First-principles data

With r²SCAN+rVV10, we obtain for a surface O atom (bonded to H and Si, and to Hf of the adsorbate; 0.3 Å below the adsorbate-free surface's top heavy atom; one of 2 alike) beside intact adsorbed Hf(OMe)4 on α-cristobalite SiO2(101) with 4.9 single silanols per nm² (coverage 0.61 per nm²) an interatomic distance between bonded O and H atoms of 0.97 Å, an interatomic distance between bonded O and Si atoms of 1.66 Å and a length of the O-Hf bond to the adsorbed species of 2.46 Å.
Calculations on a surface O atom (bonded to H and 2 Al, and to Ta of the adsorbate; donating 2 H bonds to O; level with the adsorbate-free surface's top heavy atom; O-Al 1.92 to 2.00 Å, O-adsorbate Ta 2.21 Å) beside the adsorbed product of the step O-H* + TaCl5 → O-TaCl4* + HCl on hydroxylated α-Al2O3(0001) slab carrying 15.3 bridging OH groups per square nanometer of surface (coverage 0.73 per nm²) with r²SCAN+rVV10 (remark: the product may have lower forms) yield an interatomic distance between bonded O and H atoms of 0.99 Å and a min. donated HB length (H···O) of 2.02 Å.
Calculations on a surface O atom (bonded to H and 2 Hf; 0.1 Å above the adsorbate-free surface's top heavy atom) beside reacted H2O2 (split into HO2 (on Hf) and H (on O)) on clean m-HfO2(-111) (coverage 0.76 per nm²) with r²SCAN+rVV10 (remark: other products may be lower) yield an interatomic distance between bonded O and H atoms of 0.96 Å, a min. O-Hf bond distance of 2.15 Å and a longest O–Hf bond length of 2.17 Å.